Simulation summary

[r²SCAN] (112̄0)-oriented trigonal Al₂B₂P₃As surface (No. 156), 7.0 Å film: electron affinity χ = 4.05 eV
[r2SCAN+rVV10] (100)-oriented monoclinic Cd₅S₂Se₃ surface (No. 5), 14.2 Å film: electron affinity χ = 4.91 eV
[HSE12] (100)-oriented tetragonal SrBe₂N₂ surface (No. 140), 11.2 Å film: electron affinity χ = 2.38 eV
[LAK] (001)-oriented orthorhombic BaSn₂O₃ surface (No. 74), 10.3 Å film: electron affinity χ = 3.01 eV
[HSE06] (010)-oriented monoclinic Sr₂ZnPBi surface (No. 11), 6.7 Å film: electron affinity χ = 2.90 eV
[HSE12] (010)-oriented orthorhombic CsCNSe surface (No. 62), 15.9 Å film: electron affinity χ = 0.92 eV
[MVS] rhombohedral CdBr₂ (No. 166), atomically thin sheet, 2 layers: electron affinity χ = 3.48 eV
[PBEsol] (100)-oriented tetragonal Cs₂CuAuI₆ surface (No. 139), 16.1 Å film: electron affinity χ = 4.95 eV